{"formula": "Nb4N3", "sg": "I4/mmm", "case": "O at a vacancy trap on the N sublattice, lowest in energy of the symmetry-distinct N sites, O–Nb coordination number 6", "xc": "r²SCAN+rVV10 on rescaled r²SCAN geometries", "remark": "not checked against measurements; the lowest interstitial has a host atom off its site, which may take a high barrier to reach; in the undisturbed crystal it would dissolve less, bind to vacancies more strongly and perhaps move faster", "binding energy of interstitial O to the vacancy (positive if they attract, without zero-point energy) [eV]": 1.15, "binding energy of interstitial O to the vacancy (positive if they attract, with zero-point energy from r2SCAN) [eV]": 1.15}
{"formula": "a regular Ga-O bond near the interface of amorphous SiO2 on β-Ga2O3(-201)", "case": "0.0 Å into the β-Ga2O3 from interface 1, total charge 0, reaction: Ga-O + NH3 → Ga-NH2 + H-O", "xc": "r2SCAN", "remark": "one path at one site in one model; only H's modes are counted, with one too many at the saddle; not checked against measurements", "zero-point correction to the forward barrier (with hydrogen) [eV]": -0.033, "zero-point correction to the forward barrier (with deuterium) [eV]": -0.024, "zero-point correction to the reverse barrier (with hydrogen) [eV]": -0.011, "zero-point correction to the reverse barrier (with deuterium) [eV]": -0.008, "zero-point correction to the reaction energy (with hydrogen) [eV]": -0.023, "zero-point correction to the reaction energy (with deuterium) [eV]": -0.016}
{"formula": "diamond cubic Si", "case": "S on a lattice site paired with Pt on a lattice site, charge -1, spin 1/2, about Cs symmetry, nucleus: Si with 4 Si at 2.36 to 2.39 Å, 4.03 Å from the atom with the most spin, mean of 2 alike", "xc": "HSE06", "remark": "this charge is never the stable one; rough, as it's sensitive to the k-mesh; the isotropic part lacks core polarization", "isotropic ²⁹Si hyperfine coupling a [MHz]": -14.6, "axial ²⁹Si hyperfine coupling b (A∥ = a + 2b) [MHz]": -2.17}
{"formula": "BBr2 adsorbed on Mo(111)", "xc": "rev-vdW-DF2", "remark": "some starts fell apart, so it may be short-lived", "net Bader charge on the adsorbate [e]": -0.84, "work function change on adsorption (one adsorbate per 1.2 nm²) [eV]": 0.12, "highest harmonic wavenumber of the adsorbate [cm-1]": 548}